Simulation summary

Compound	Symmetry	Theory	Remark	Theoretical band-gap energy [eV]
DyPtAuIn	R-3m	PBE	4f levels left out	0.00
CsLuS2	P63/mmc	an optimally tuned hybrid with spin-orbit coupling	-	3.74
YMn3O6	C2/m	r²SCAN	-	1.47
CsRbSe	Pnma	HSE06	-	2.95
Cr2F5	P-1	PBE	-	1.21
RbAu	Fm-3m	HSE06	-	2.64
Ba3Ni2O4(PO4)2	C2/m	r²SCAN+U	-	0.00
CdHfO3	I4/mcm	r²SCANh	-	2.49